First-principles data

Compound; System; Method; Remark; Nuclear quadrupole coupling constant C_Q of ¹⁷O [MHz]
low-density a-InGaZnO4 model with ρ = 4.75 g·cm⁻³; "O atom (bonded to 1 In, 1 Ga and 1 Zn; 2.74 Å from the defect) at an O vacancy holding two H (charge 0; as two H on metals; the missing O was bonded to 2 In, 1 Ga and 1 Zn; nearest metals In at 2.0 Å, Ga at 2.3 Å, Zn at 2.6 Å, In at 2.6 Å and Zn at 3.5 Å)"; LAK on r2SCAN geometries; "such values missed their lab check; a learned potential made the glass; includes a lasting rearrangement of the glass"; 4.89
amorphous Ga-Zn oxide (Ga:Zn = 2:1); "O atom (bonded to 2 Ga and 1 Zn; 2.46 Å from the defect) at interstitial H (charge +1; as a hydroxyl; nearest metals Ga at 2.3 Å, Zn at 2.4 Å, Ga at 2.5 Å, Ga at 2.5 Å and Zn at 2.6 Å)"; HSE06 on r2SCAN geometries; "such values missed their lab check; a learned potential made the glass"; 5.53
amorphous 2:1:3 indium-gallium-zinc oxide; O atom (bonded to 1 In, 1 Ga and 2 Zn at 1.88 to 2.19 Å), pristine structure from quench run 6; LAK on r2SCAN geometries; "such values missed their lab check; a learned potential made the glass"; -2.33
amorphous InZnO_x (In/Zn = 1/2); O atom (bonded to 1 In and 3 Zn at 1.95 to 2.16 Å), pristine structure from quench run 6; r2SCAN with semicore states; "such values missed their lab check; a learned potential made the glass"; 2.18